## Mn6AlGa2B6 (#12)
GGA-PBEsol results
ρ: 6.897 g/cc
average distance from each atom to its closest neighbor: 1.997 Å
unit-cell parameter a: 6.317 Å
b-axis lattice constant: 11.13 Å
c-axis lattice parameter: 4.022 Å
∠(a, c) of the conventional cell: 107.2 °

## Pd8SbSe2(100) slab (#12), t_film = 13.9 Å
GGA-PBEsol results
density of states within about 0.2 eV of the Fermi energy: 0.467 states/eV per atom

## Pb4SnSe2Te3(010) slab (#44), t_film = 12.6 Å
MACE-MPA-0 (machine-learned potential) results
surface energy σ: 0.09 J/m^2

## KH4F5 (C2/c), Ra substituting for K, 1 in 4
GGA-PBEsol results
remark: doubtful: it relaxed to a cell whose proportions differ from the given one's by over 8%
calculated largest eigenvalue gap in the neighborhood of the Fermi level: 7.129 eV
calculated HOMO-LUMO gap: 0.000 eV

## Hf6CN5 (P2/m), neutral O interstitial, 24-atom cell
r²SCAN results
density of states within about 0.4 eV of the Fermi energy: 0.187 states/eV per atom

## Ge2SbTe4 (#2), Se(Te) defect (5-fold site), 1 out of 20
PET-OMat-S (machine-learned potential) results
substitution energy E_sub: -0.16 eV

## BaMg2S3 (Immm), neutral S-on-Mg antisite, 30-atom cell, from the pure elements
MACE-MPA-0 (machine-learned potential) results
formation energy E_f: 4.26 eV

## Tl4InI5(010) slab (#71), t_film = 6.9 Å
PET-OMAD-S (machine-learned potential) results
surface energy σ: 0.06 J/m^2

## TaMo2ReSe8 (#25), neutral Va(Mo) defect (site 1 of 2), 24-atom supercell
MS-B86bl results
remark: doubtful
total spin moment per cell: 0.970 Bohr magnetons

## GdCoPbSi2 (#42)
PET-OMat-S (machine-learned potential) results
bulk modulus B: 92 GPa

## Fe2CrCSn (#123), neutral Fe(Cr) defect, 30-atom supercell
HSE results
density of states within about 0.4 eV of the Fermi energy: 0.344 states/eV per atom
spin polarization around the Fermi energy: -22.56 %
total spin moment per cell: 45.88 Bohr magnetons
maximum local spin moment: 2.807 Bohr magnetons

## Ca3Ag2F8(001) slab (#10), t_film = 9.6 Å
HSE results
average distance from each atom to its closest neighbor: 2.268 Å
vertical distance between the film's topmost and bottommost nuclei: 8.538 Å
smallest interatomic separation: 2.219 Å

## PtSeTe (#156), neutral Se(Pt) defect (site 2 of 5), 45-atom supercell
HSE06+D3(BJ) results
density of states within about 0.4 eV of the Fermi energy: 0.256 states/eV per atom

## InB5P3As3 (#8), Si(As) defect (next to 3 B and 1 In), 1 out of 9
r2SCAN+SOC results
density of states within about 0.4 eV of the Fermi energy: 0.038 states/eV per atom

## WIr, (110) surface slab, about 8 Å thick, with aluminum in place of the outermost iridium
GGA-PBEsol results
E_vac − EF: 4.27 eV

## Ir4AgRh2 (Amm2)
GGA-PBEsol results
density of states within about 0.4 eV of the Fermi energy: 1.151 states/eV per atom
alloy formation enthalpy from the I4/mmm parent compounds Ir4Rh3 and Ir4Ag3: 112.3 meV atom⁻¹

## MnIn2S2Se2 (#8)
LDA results
density of states within about 0.4 eV of the Fermi energy: 0.172 states/eV per atom
maximum local spin moment: 4.261 Bohr magnetons

## Ti4W4Co4NiPt3 (Immm)
r²SCAN results
V/N: 13.8 Å³ per atom

## Bi2TiO5 (Cmc21), P substituting for O (1-fold site), 1 in 20
GAM results
total spin moment per cell: 0.999 Bohr magnetons
maximum local spin moment: 0.374 Bohr magnetons

## Sr2SbBr(101) slab (#141), t_film = 11.6 Å
r²SCAN results
surface energy σ: 0.41 J/m^2

## UTi2O6(110) slab (#12), t_film = 3.4 Å
r²SCAN results
surface energy σ: 0.83 J/m^2

## SnHgSe2 (R3m), sheet, 1 layer
LDA results
cleaving energy: 0.29 J/m^2

## Sc3InN4 (#65), Y(Sc) defect (site 3 of 3), 1 out of 12
HSE results
remark: doubtful: it includes the strain energy of another functional's geometry
substitution energy E_sub: 0.77 eV

## Co3PtPd2, (100) surface slab, film thickness ~11 Å, plane indexed on the ordered lattice, Ni replacing the outermost Pd atoms
r²SCAN results
density of states within about 0.2 eV of the Fermi energy: 0.910 states/eV per atom
spin polarization around the Fermi energy: -71.49 %
maximum local spin moment: 2.167 Bohr magnetons